## amorphous Si$_{3}$N$_{4}$ surface with 4.3 NH$_{2}$ nm⁻² and 4.3 NH nm⁻², reaction [C5H7O2]* + Ru(dmbd)(CO)3 → [C5H7O2]Ru(dmbd)(CO)2* + CO (Ru(dmbd)(CO)3 = tricarbonyl(2,3-dimethylbutadiene)ruthenium) at a full inhibitor layer of acetylacetone (enol) (bound by Hacac + NH2* → C5H7O2* + NH3; 3.4 per nm²), less one molecule per cell,, 10 Pa gas pressure, 1.16 nm² cell
transition-state theory on rev-vdW-DF2//r2SCAN+rVV10 results
remark: not checked against measurements; its edge-sharing tetrahedra may be unusually reactive; one patch of a glass that a learned potential made; the slab has a lower form; with estimated vibrations
E$_{a}$ for desorption of the gaseous product (Arrhenius, 250 °C): 0.13 eV
base-10 logarithm of the product desorption rate constant in s⁻¹ at 250 °C: 12.9

## tungsten carbide in P$\bar{6}$m2, vacancy-mediated ruthenium diffusion, substituting for W, as a complex with a vacant W site
PBEsol on r2SCAN geometries results
remark: not checked against measurements; activation energies built on it missed their lab check
barrier to migration parallel to the (001) plane: 4.30 eV
E$_{m}$ (3D), upper bound: 4.31 eV
highest saddle-point energy for solute jumps, relative to the most stable solute–vacancy pair: 4.31 eV

## MeOH adsorbed on Ir(111), with a quarter layer of O in fcc hollows (2×2), molecularly adsorbed at 0.98 per nm²
r2SCAN+rVV10 results
total Bader charge summed over the adsorbate atoms, net of nuclear charge: 0.12 e
change in work function on adsorption (ΔΦ): -0.88 eV

## gallium phosphide, substitutional ruthenium on the gallium site
DFT-HSE06 results
r$_{min}$(Ru–P), charge state q = +1: 2.26 Å
Ru off-site displacement, q = +1: 0.07 Å
r$_{min}$(Ru–P), charge state q = 0: 2.27 Å
Ru off-site displacement, q = 0: 0.07 Å
r$_{min}$(Ru–P), charge state q = -1: 2.25 Å
Ru off-site displacement, q = -1: 0.25 Å